MACE-MPA-0 (machine-learned potential) predicts that CaCNP (space group No. 160) has a lowest Γ-point phonon frequency excluding acoustic modes (imaginary reported as negative) of 133.3 cm⁻¹.

DFT (r2SCAN) predicts that pyrite-type HAlO2 (+2.4% uniaxial deformation along [001], cell otherwise fixed) has an effective mass of electrons of 0.37 m_0.

PET-OMAD-S (machine-learned potential) predicts that BiSn5Cu3Au3 (space group No. 156) (remark: without LO-TO splitting) has a highest Γ-point phonon frequency of 220 cm⁻¹.

PBE+D3(BJ) gives Al4O3 (space group P21/m) a mass density of 3.041 g cm⁻³, a mean NN distance of 1.929 angstrom, an a-axis length of 6.735 angstrom, a cell parameter along the b axis of 2.832 angstrom, a unit-cell parameter c of 9.063 angstrom and an angle between the a and c axes of the conventional cell of 99.90 degrees.

DFT-PBEsol predicts that SnS (space group No. 187) has a density of states N(E) averaged over approximately EF ± 0.2 eV of 0.257 states/eV per atom, a mean magnitude of the group velocity on the Fermi surface of 7.152 10⁵ m/s, a VRH shear modulus G of 14.96 GPa, a Young's modulus E in the Hill approximation of 40.92 GPa, an elastic tensor component C11 of 51.30 GPa and an elastic tensor component C12 of 37.80 GPa. Experiment gives SnS (Pnma) a shear modulus of 14.5 GPa (ultrasonic pulse echo) and a Young's modulus of 39.6 GPa (ultrasonic pulse echo).

DFT-PBE predicts that Ni4Pt (space group No. 166) (+2% (0001) biaxial strain, out-of-plane dimension fixed) has a density of states N(E) averaged over approximately EF ± 0.2 eV of 1.720 states/eV per atom, a DOS spin polarization near EF of -78.44 %, a highest spin moment of any atom of 0.746 Bohr magnetons and a mean in-plane stress σ∥ (positive = tensile) of 8.767 GPa.

MACE-MPA-0 (machine-learned potential) predicts that Al3NPAs (space group No. 156) ((0001) plane strained biaxially by +2%) (remark: without LO-TO splitting) has a highest Γ-point phonon frequency of 659 cm⁻¹.

MACE-MPA-0 (machine-learned potential) gives In4O4SeTe (space group No. 12) (remark: without LO-TO splitting) a highest Γ-point phonon frequency of 515 cm⁻¹.

MACE-MPA-0 (machine-learned potential) gives GeSi3 (space group P3m1) (+1.6% uniaxial strain along [0001]) a cell volume per atom of 21 Å³/atom.

hybrid DFT (HSE06) gives PbGeBr6 (space group No. 149) (using the PbSnBr6 cell parameters) a calculated minimum direct energy gap of 2.330 eV.

r2SCAN+D3(BJ) gives ZrPbBr6 (space group No. 149) (remark: doubtful) an effective mass of electrons of 6.87 m_0.

DFT (LDA) predicts that CdZn4SeTe4 (space group R-3m) (remark: doubtful) has a density of states N(E) averaged over approximately EF ± 0.2 eV of 0.365 states/eV per atom.

PET-OMat-S (machine-learned potential) predicts that Pt2NiRu (space group No. 123) has an elastic tensor component C11 of 182.0 GPa, an elastic tensor component C12 of 313.4 GPa, an elastic tensor component C13 of 165.0 GPa, an elastic tensor component C33 of 449.8 GPa and an elastic tensor component C44 of 109.4 GPa.

DFT-PBE predicts that NiVSi (space group No. 216) has a θD^el of 502.5 K.

DFT (LDA) predicts that PtRuS4 (space group No. 65) has a density of states N(E) averaged over approximately EF ± 0.2 eV of 0.897 states/eV per atom.

MACE-MPA-0 (machine-learned potential) gives Ba2TiPbO6 (space group P4/mmm) (remark: without LO-TO splitting) a highest Γ-point phonon frequency of 645 cm⁻¹.